Calculated properties

We ran DFT-PBEsol on ScAgSe2 [P-421m, tetragonal] and found that its calculated lowest direct bandgap is 0.599 eV. We ran HSE12 on ZrSn4S4Se6 [P3m1] and found that its calculated lowest direct bandgap is 1.858 eV and its median energy of optical transitions is 5.686 eV. We ran HSE12 on Al2Ga3N3As2 [C2, monoclinic] ((001) biaxial strain, ε = -1.5%) and found that its calculated lowest direct bandgap is 2.527 eV. We ran DFT-PBEsol on PbMg2Zn2SeTe4 [Cm] and found that its calculated lowest direct bandgap is 1.297 eV. We ran GW (G₀W₀@HSE06) on C20H10N2 [P-1, triclinic] and found that its calculated lowest direct bandgap is 2.648 eV. We ran DD-PBE0 on C20H28Se4 [P-1, triclinic] (lattice fixed to that of C20H28S4) and found that its calculated lowest direct bandgap is 2.920 eV. We ran BLYP on Ba4SnH10 [I4/m, tetragonal] and found that its calculated lowest direct bandgap is 1.831 eV. When NaBrF2 [R-3m, rhombohedral] is calculated with PBE0, the calculated lowest direct bandgap is 4.027 eV. We ran hybrid DFT (HSE06) on ZnSiO3 [Ibam, orthorhombic] (remark: doubtful: a label or description may not fit the structure that was computed) and found that its calculated lowest direct bandgap is 5.577 eV. We ran mBEEF on Ba4SbTe2I [I4/mmm, tetragonal] and found that its calculated lowest direct bandgap is 1.311 eV. When KSbI4 [C2/m, monoclinic] ((100) biaxial strain, ε = -0.75%) is calculated with HSE06+D3, the calculated lowest direct bandgap is 2.285 eV, the energy relative to the unstrained structure is 0.228 meV/atom and the mean in-plane stress σ∥ (positive = tensile) is -0.170 GPa. We ran revM06 on Na3Sr3Sb2Bi [P-62m, hexagonal] and found that its calculated lowest direct bandgap is 2.590 eV.